Computed values

Formula & Symmetry & System & Functional & Result \\
\hline
Al$_{3}$Zn$_{3}$SbAs$_{2}$Se$_{3}$ & Cm & - & PET-MAD-S 1.6 (machine-learned potential) & shear modulus (VRH average) 32.59 GPa; modulus of elasticity (Hill average) 82.38 GPa; highest zone-center phonon frequency of the computed cell 360.2 1/cm; excess enthalpy over a mechanical mixture of R3m ZnAlAsSe and R3m ZnAlSbSe 3.879 meV per atom; ν$_{VRH}$ 0.264; longitudinal wave velocity of the polycrystalline aggregate 4.729 km s⁻¹ \\
Fr$_{2}$AsCl$_{5}$ & I4mm & (001)-plane biaxial strain: +0.75% & r2SCAN & V/N 37.2 Å³/atom \\